{"formula": "ordered CdTe0.75Se0.25", "sg": "Amm2", "xc": "PET-OMAD-S (machine-learned potential)", "formation energy [eV/atom]": -0.37}
{"formula": "PbGeSi4", "sg": "Imm2", "xc": "r²SCAN", "formation energy [eV/atom]": 0.21}
{"formula": "ScAl4As5", "sg": "I-4", "xc": "revTPSS", "remark": "doubtful: it includes the strain energy of another functional's geometry", "formation energy [eV/atom]": -0.50}
{"formula": "Na3HgF6", "sg": "R3", "xc": "GGA-PBEsol", "formation energy [eV/atom]": -2.08}
{"formula": "BaAuP", "sg": "I41md", "xc": "PET-OMat-S (machine-learned potential)", "formation energy [eV/atom]": -0.87}
{"formula": "Na2TeF6", "sg": "P-31m", "xc": "HSE", "formation energy [eV/atom]": -2.44}
{"formula": "TiWSi2", "sg": "Pmn21", "xc": "SevenNet-0 (machine-learned potential)", "formation energy [eV/atom]": -0.54}
{"formula": "Pt6Ge2S", "sg": "P-62m", "xc": "MACE-MPA-0 (machine-learned potential)", "remark": "doubtful: it relaxed to a cell whose proportions differ from the given one's by over 8%", "formation energy [eV/atom]": -0.14}
{"formula": "BaZn3Ga", "sg": "I4mm", "xc": "r²SCAN-L", "remark": "doubtful: it includes the strain energy of another functional's geometry", "formation energy [eV/atom]": -0.30}
{"formula": "ZrIr2Li", "sg": "P4/mmm", "xc": "GGA-PBEsol", "formation energy [eV/atom]": -0.51}
{"formula": "NaRa2O6Cl", "sg": "Fm-3m", "xc": "r²SCAN+D3(BJ)", "formation energy [eV/atom]": -1.38}
{"formula": "TiWGeSi3", "sg": "P4mm", "xc": "BEEF-vdW", "formation energy [eV/atom]": -0.25}
{"formula": "Co2Ga3", "sg": "P-3m1", "xc": "GGA-PBEsol", "formation energy [eV/atom]": -0.30}
{"formula": "CsTl2TaO4", "sg": "Cm", "xc": "TPSS", "remark": "doubtful: it includes the strain energy of another functional's geometry", "formation energy [eV/atom]": -1.81}
{"formula": "Li4S3OH4", "sg": "Pm", "xc": "MACE-MPA-0 (machine-learned potential)", "formation energy [eV/atom]": -1.00}
{"formula": "Sn2As2STe4", "sg": "P-3m1", "xc": "r²SCAN+rVV10", "formation energy [eV/atom]": -0.15}
{"formula": "Mo2Ru", "sg": "P-3m1", "xc": "r²SCAN-L", "formation energy [eV/atom]": 0.18}
{"formula": "ordered CsAlSe1.5S0.5", "sg": "Pm", "xc": "vdW-DF-cx", "remark": "doubtful: it includes the strain energy of another functional's geometry", "formation energy [eV/atom]": -1.23}
{"formula": "Mo2RuIr5Al4", "sg": "I4/mmm", "xc": "HSE", "formation energy [eV/atom]": -0.85}
{"formula": "ordered CaMgSi1.5Ge1.5", "sg": "Pm", "xc": "LDA", "remark": "doubtful: it includes the strain energy of another functional's geometry", "formation energy [eV/atom]": -0.21}
{"formula": "Hg3Zn3S5Se", "sg": "P3m1", "xc": "GGA-PBEsol", "formation energy [eV/atom]": -0.46}
{"formula": "VB4", "sg": "Immm", "xc": "RPA@r²SCAN", "formation energy [eV/atom]": -0.26}
{"formula": "Ta3S2", "sg": "I4/mmm", "xc": "SevenNet-l3i5 (machine-learned potential)", "remark": "doubtful: it includes the strain energy of another functional's geometry", "formation energy [eV/atom]": -0.69}
{"formula": "Au2SnIn", "sg": "Fm-3m", "xc": "r²SCAN", "formation energy [eV/atom]": 0.00}